Task: estimate the PBEsol result for the [010]-oriented step edge on the (100) face of titanium nitride (Fm-3m) (no reconstruction, monolayer-high, from the (201) vicinal surface with 4.2 Å wide terraces).
Answer: step relaxation energy per period (unrelaxed minus relaxed) 349 meV, number of missing neighbors within 2.53 Å per step period, in excess of those of the terraces 2, unit cell length along the step edge 4.21 Å and height of the surface step 2.11 Å

Task: estimate the PBEsol result for the open step edge parallel to [1-100] between (0001) terraces of ruthenium (P6₃/mmc) (stepped (1 1 -2 11) face without reconstruction, monolayer steps, 7.4 Å terrace width, two alternating step edges averaged).
Answer: step relaxation energy per period (unrelaxed minus relaxed) 196 meV, number of missing neighbors within 3.15 Å per step period, in excess of those of the terraces 4, unit cell length along the step edge 4.65 Å and height of the surface step 2.12 Å

Task: estimate the PBEsol result for the [1-10]-oriented step edge on the (110) face of nickel monoaluminide (Pm-3m) (stepped (5 5 -1) surface, terraces 14.3 Å across, non-reconstructed one-layer step, edge termination of second-lowest PBEsol formation energy with chemical potentials halfway between their limits, most undercoordinated atom Ni (7 neighbors), depleted in Al by 0.5 atoms per repeat length relative to bulk and terraces).
Answer: step relaxation energy per period (unrelaxed minus relaxed) 249 meV, number of missing neighbors within 2.98 Å per step period, in excess of those of the terraces 4, unit cell length along the step edge 4.05 Å and height of the surface step 2.02 Å

Q: What does PBEsol give for the [1-11]-oriented step edge on the (110) face of molybdenum (Im-3m) (no reconstruction, monolayer-high, from the (3 2 -1) vicinal surface with 6.4 Å wide terraces)?
A: The step relaxation energy per period (unrelaxed minus relaxed) is 179 meV, the number of missing neighbors within 3.25 Å per step period, in excess of those of the terraces is 2, the unit cell length along the step edge is 2.71 Å and the height of the surface step is 2.21 Å.